a (0001)-oriented GaIn₈Mg₆ surface [R3̄, No. 148] (12.2 Å thin film) was studied in HSE12 (remark: doubtful), where its density of electronic states g(E) within roughly 0.2 eV on either side of the Fermi level equals 0.282 states/eV per atom.

Within BEEF-vdW, a (101̄0)-oriented Al₃AuSc₂ surface [P6₃/mmc, No. 194] (13.9 Å thin film) is found to have a density of electronic states g(E) within roughly 0.2 eV on either side of the Fermi level of 0.853 states/eV per atom.

Within DFT-PBEsol, the (110) surface of Ni2MnIn [Fm-3m] (6.3 Å film) is found to have a density of electronic states g(E) within roughly 0.2 eV on either side of the Fermi level of 0.663 states/eV per atom, a near-EF spin polarization of -22.10 % and a maximum atom-resolved spin moment of 3.731 μB.

Within DFT-HSE06, a (001) thin film of Pd₂Te (approximately 12 Å thick, with Ni on the outermost Pd sites) is found to have a density of electronic states g(E) within roughly 0.2 eV on either side of the Fermi level of 0.469 states/eV per atom.